Calculated properties

crystal; symmetry; system; expt.; theory; remark; result
Ge₅SiN₈; #166; -; -; DFT (PBEsol); -; calculated lowest direct bandgap 2.127 eV
CuPt-ordered GaAlAs₂; -; +3.6% biaxial strain in the (0001) plane; -; SevenNet-0 (machine-learned potential); -; "strain energy per atom 22.03 meV/atom; mean in-plane stress σ_∥ (positive = tensile) 3.899 GPa"
CdZn₂Se₃; #156; -; -; Stillinger-Weber (force field); -; elastic stiffness c44 24.19 GPa
Ga3PAs2; P3m1; on the lattice of In3PAs2; -; DFT (PBE); doubtful: the k-mesh, or the interpolation on it, may be too coarse; "polycrystalline transverse sound velocity 2.613 km/s; elastic-constant Debye temperature T_D 276.0 K"
Mg14AlCd; P-6m2; -; -; SCAN; -; N(E) within ~0.4 eV of E_F 0.352 states/eV per atom
CdZnW₂O₈; #3; -2% biaxial strain in the (001) plane; -; MACE-MPA-0 (machine-learned potential); -; "strain energy per atom 5.632 meV/atom; mean in-plane stress σ_∥ (positive = tensile) -3.808 GPa"
Ag3Co; Imm2; on the lattice of Ru3Co; -; revTPSS; -; calculated VBM–CBM gap 0.00 eV
In₂GeSiO₇; #8; +1.2% biaxial strain in the (001) plane; -; SevenNet-0 (machine-learned potential); -; volume 13.1 Å^3/atom
ZrMoS₄; #187; -; -; PBE+D3(BJ); -; "a-axis lattice constant 3.336 angstrom; c-axis length 12.02 angstrom; calculated density 4.521 g cm⁻³; mean nearest-neighbor separation 2.484 angstrom; smallest first-neighbour distance of zirconium 2.524 angstrom; longest Zr bond length in the first coordination shell 2.524 angstrom"
In₃GaSe₄; #97; +1.2% biaxial strain in the (110) plane; -; DFT (PBE); -; volume 28.6 Å^3/atom
In₄PAs₃; #121; -; -; GFN1-xTB (tight binding); -; incompressibility 56 GPa
KScTi₂O₆; #123; -; -; DFT (PBEsol); -; volume 11.2 Å^3/atom
Sn3SSe5; R3; +1.5% biaxial strain in the (0001) plane, other dimensions held; -; PBE+D3; doubtful; m_e* 0.09 m_0
Te₂MoO₉; #123; at 7.5 GPa; -; DFT (PBEsol); -; calculated VBM–CBM gap 0.00 eV
wurtzite SiGe; #186; -; -; DFT (PBEsol); -; "a-axis lattice constant 3.913 angstrom; c-axis length 6.463 angstrom; calculated density 3.903 g cm⁻³; mean nearest-neighbor separation 2.401 angstrom; smallest first-neighbour distance of silicon 2.401 angstrom; longest Si bond length in the first coordination shell 2.418 angstrom"
Li₃BIn; #221; on the lattice of Sc3BIn; -; MACE-MPA-0 (machine-learned potential); -; "arithmetic mean of the Voigt and Reuss shear moduli 7.17 GPa; Young's modulus E in the Hill approximation 17.62 GPa; elastic stiffness c11 40.18 GPa; elastic stiffness c12 -3.79 GPa; elastic stiffness c44 2.58 GPa; ν (Hill average) 0.230"
cubic GeTe; #225; -; -; GW (G0W0@PBE); doubtful: the gap is so narrow that the bands may be crossed or inverted; calculated lowest direct bandgap 0.116 eV
Cu₄NH; #215; +2.4% biaxial strain in the (001) plane, other dimensions held; -; DFT (PBEsol); -; frequency of the lowest Γ-point optical mode (negative values denote imaginary frequencies) -31.70 cm-1
Bi₂InGaO₆; #187; at 6 GPa; -; WC; -; harmonic mean of the directional hole effective masses 1.287 m_0
YInTe₂Cl₂; -; freestanding sheet; -; HSE06 hybrid DFT; -; calculated lowest direct bandgap 2.724 eV
TiW; #123; -; -; r2SCAN meta-GGA; -; magnetic moment per atom 0.35 μ_B/atom
SnHf3C2Ge2; Pmm2; -; -; DFT (PBE); doubtful: it includes the strain energy of another functional's geometry; E_f 0.10 eV per atom
SnBi₂Te₄; #119; at 1 GPa; -; DFT (PBE); -; volume 35.0 Å^3/atom
BAl2P2As; Imm2; -; -; DFT (PBEsol); -; calculated lowest direct bandgap 1.256 eV
Cd₂Zn₈S₈TeSe; #6; -0.75% uniaxial strain along [100]; -; PET-OMat-S (machine-learned potential); -; volume 22.5 Å^3/atom
In2TeSe; R3m; -; -; PBE+D3(BJ); -; volume 32.2 Å^3/atom
GaAlNP; #156; -; -; DFT (PBEsol); without LO-TO splitting; maximum zone-center phonon frequency (no LO-TO splitting) 663 cm-1
InN; #187; -; InN (wurtzite, P63mc): density = 6810 kg/m³ (300 K); DFT (PBE); -; "calculated density 7.876 g cm⁻³; mean nearest-neighbor separation 2.391 angstrom; a-axis lattice constant 3.262 angstrom; c-axis length 2.947 angstrom; minimum nearest-neighbour distance for In 2.391 angstrom"
KAgH₂O₂; #6; -; -; DFT (PBEsol); -; volume 13.0 Å^3/atom
HgGeSe₂; #31; +2.4% biaxial strain in the (001) plane; -; DFT (PBEsol); -; "harmonic mean of the directional hole effective masses 0.910 m_0; mean in-plane stress σ_∥ (positive = tensile) 1.322 GPa"
Cd₈S₅Se₃; #156; -; -; r2SCAN meta-GGA; -; volume 26.6 Å^3/atom
CuZr; Pm-3m; +1% uniaxial strain along [110]; -; PBE+SOC; -; "N(E) within ~0.2 eV of E_F 1.388 states/eV per atom; avg. Fermi velocity v_F 2.950 10⁵ m/s"